When bulk MgSiO3 (enstatite, Pbca) is measured, the band gap is 8.8 eV (300 K, normal-incidence specular reflectance). HSE06@PBE gives the (1 0 0) face of magnesium metasilicate [C2/m] (12.3 Å film) a computed Eg of 6.48 eV.